{"formula": "CsMn2P6O18", "sg": "P-1", "xc": "r2SCAN+U", "avg. Bader vol. (Cs) [Å3]": 40.4, "avg. Bader vol. (Mn) [Å3]": 8.9, "avg. Bader vol. (P) [Å3]": 2.9, "avg. Bader vol. (O) [Å3]": 16.7}
{"formula": "Rb₂K₂V₂O₇", "sg": "C2/m", "xc": "DFT-r2SCAN", "avg. Bader vol. (Rb) [Å3]": 25.5, "avg. Bader vol. (K) [Å3]": 19.7, "avg. Bader vol. (V) [Å3]": 7.7, "avg. Bader vol. (O) [Å3]": 18.5}
{"formula": "RaPa(PO₄)₂", "sg": "C2/c", "xc": "DFT-r2SCAN", "avg. Bader vol. (Ra) [Å3]": 27.4, "avg. Bader vol. (Pa) [Å3]": 16.5, "avg. Bader vol. (P) [Å3]": 2.7, "avg. Bader vol. (O) [Å3]": 14.5}
{"formula": "CuS₂O₆F₂", "sg": "P1̄", "xc": "r2SCAN+U+rVV10", "avg. Bader vol. (Cu) [Å3]": 8.8, "avg. Bader vol. (S) [Å3]": 3.6, "avg. Bader vol. (O) [Å3]": 14.9, "avg. Bader vol. (F) [Å3]": 14.6}
{"formula": "Y₂Ti₄O₁₁", "sg": "C2/c", "xc": "DFT-r2SCAN", "avg. Bader vol. (Y) [Å3]": 12.4, "avg. Bader vol. (Ti) [Å3]": 7.0, "avg. Bader vol. (O) [Å3]": 13.2}
{"formula": "Fe2In2O7", "sg": "Fd-3m", "xc": "r2SCAN+U", "avg. Bader vol. (Fe) [Å3]": 6.9, "avg. Bader vol. (In) [Å3]": 11.6, "avg. Bader vol. (O) [Å3]": 11.7}
{"formula": "BaSrSi", "sg": "Pnma", "xc": "DFT-r2SCAN", "avg. Bader vol. (Ba) [Å3]": 31.8, "avg. Bader vol. (Sr) [Å3]": 24.7, "avg. Bader vol. (Si) [Å3]": 52.5}
{"formula": "VRuAs", "sg": "P6̄2m", "xc": "DFT-r2SCAN", "avg. Bader vol. (V) [Å3]": 10.8, "avg. Bader vol. (Ru) [Å3]": 16.4, "avg. Bader vol. (As) [Å3]": 16.7}
{"formula": "Sr₅CaBi₄", "sg": "C2/m", "xc": "r2SCAN+rVV10", "avg. Bader vol. (Sr) [Å3]": 23.7, "avg. Bader vol. (Ca) [Å3]": 18.6, "avg. Bader vol. (Bi) [Å3]": 64.9}
{"formula": "MnAlTe4", "sg": "P2/m", "xc": "r2SCAN+rVV10", "avg. Bader vol. (Mn) [Å3]": 12.1, "avg. Bader vol. (Al) [Å3]": 7.2, "avg. Bader vol. (Te) [Å3]": 36.1}
{"formula": "PuRuB4", "sg": "Cmmm", "xc": "DFT-r2SCAN", "avg. Bader vol. (Pu) [Å3]": 16.3, "avg. Bader vol. (Ru) [Å3]": 13.5, "avg. Bader vol. (B) [Å3]": 7.9}
{"formula": "antiperovskite Mn3InN", "sg": "Pm-3m", "xc": "DFT-r2SCAN", "avg. Bader vol. (Mn) [Å3]": 12.1, "avg. Bader vol. (In) [Å3]": 22.0, "avg. Bader vol. (N) [Å3]": 10.6}
{"formula": "VWN", "sg": "P4/nmm", "xc": "DFT-r2SCAN", "avg. Bader vol. (V) [Å3]": 8.1, "avg. Bader vol. (W) [Å3]": 15.7, "avg. Bader vol. (N) [Å3]": 9.5}
{"formula": "Sc2SbS", "sg": "Pnma", "xc": "DFT-r2SCAN", "avg. Bader vol. (Sc) [Å3]": 11.6, "avg. Bader vol. (Sb) [Å3]": 38.7, "avg. Bader vol. (S) [Å3]": 26.3}
{"formula": "Tl₄CaBr₆", "sg": "R3̄c", "xc": "r2SCAN+rVV10", "avg. Bader vol. (Tl) [Å3]": 32.4, "avg. Bader vol. (Ca) [Å3]": 13.3, "avg. Bader vol. (Br) [Å3]": 37.3}
{"formula": "In₂TiCl₅", "sg": "Cm", "xc": "r2SCAN+U+rVV10", "avg. Bader vol. (In) [Å3]": 32.3, "avg. Bader vol. (Ti) [Å3]": 10.7, "avg. Bader vol. (Cl) [Å3]": 31.6}